1. 4H-CSi, magnesium-for-silicon substitution neighboring a magnesium-for-silicon substitution (Mg<sub>Si</sub>–Mg<sub>Si</sub>), on the hexagonal site of Si and the quasi-cubic site of Si, net spin 2 μB at charge 0 and 3 μB at charge -1, in a metastable form at charge 0: HISS (remark: may be a broken-symmetry spin state; the spin is unsure; such barriers missed their lab check, and real ones can be far lower) Marcus barrier for hole capture in charge state -1 0.09 eV
2. amorphous InGaO_x (In/Ga = 1/5), In atom (bonded to 6 O; 2.84 Å from the defect) at interstitial H (charge +1; as a hydroxyl; nearest metals Ga at 2.3 Å, Ga at 2.5 Å, In at 2.8 Å, Ga at 2.8 Å and In at 3.3 Å): r²SCAN (remark: such values missed their lab check, which had only other elements; a learned potential made the glass; includes a lasting rearrangement of the glass) quadrupole coupling constant C_Q of ¹¹⁵In 228 MHz, electric field gradient asymmetry parameter 0.26
3. reaction Co(iPr-dad)2* → Co(CH3CH(CH3)NCHCNCH(CH3)CH3)(iPr-dad)* + H* on Co/Si-terminated CoSi(100) precovered with 14.1 Si per nm², 1.56 nm² cell, iPr-dad: 1,4-diisopropyl-1,4-diazabutadiene: r2SCAN+rVV10//rev-vdW-DF2 (remark: the same calculation in rev-vdW-DF2 missed its lab check on clean surfaces' barriers; the surface itself rearranges; the energy of spin polarization is rev-vdW-DF2's; the slab's lower magnetic state isn't used) reaction barrier measured from the adsorbed reactant 1.13 eV
4. amorphous In-Ga-Zn-O (In:Ga:Zn = 2:1:3), O atom (bonded to 1 Ga and 4 Zn at 1.85 to 2.41 Å), defect-free, quenched sample 4: r2SCAN with semicore states (remark: such values missed their lab check; a learned potential made the glass) oxygen-17 quadrupolar coupling C_Q -1.56 MHz